Simulation summary

ordered PbMg$_{0.5}$Zn$_{3.5}$SnO$_4$(001) surface (P1) by DFT (r2SCAN) (remark: on the ZnO side of (001), O next to Zn, H to O) -> activation barrier E$_a$ for H$_2$O(ads) dissociation calculated with the r2SCAN functional 0.26 eV, DFT-r2SCAN energy of side-by-side H$_2$O dissociation products -1.15 eV, E$_{TS}$(H$_2$O dissociation, r²SCAN) -0.87 eV